DFT results

- orthorhombic copper zinc oxide CuZnO2 [Pmc2_1]: DFT-PBE net moment 0.24 μB per atom